HSE06 ΔSCF on r2SCAN geometries predicts that an O atom (neighbours Zn at 1.97 Å (which has 4 O), In at 2.10 Å (6 O), In at 2.16 Å (5 O), In at 2.31 Å (5 O)) in amorphous In-Ga-Zn oxide (In:Ga:Zn = 3:1:2) (defect-free, quenched sample 1) (remark: not checked against measurements; a learned potential made the glass) has an O 1s core-level shift (CLS) from the mean O binding energy in the pristine film of -0.21 eV. RPBE + dilute-defect thermodynamics with r2SCAN vibrations predicts that Ni$_\text{Si}$ in NiSi$_2$ (nickel silicide) (Fm-3m, #225) (remark: not checked against measurements; which defect holds an off-stoichiometry is unsure) has a log10 of the equilibrium defect site fraction (per lattice site) at 400 °C, on-stoichiometry of -5.6, a log10 of the equilibrium defect concentration per lattice site at 400 °C with 0.2 at.% excess Ni of -2.7 and a log10 of the equilibrium defect concentration per lattice site at 400 °C with 0.2 at.% excess Si of -9.6.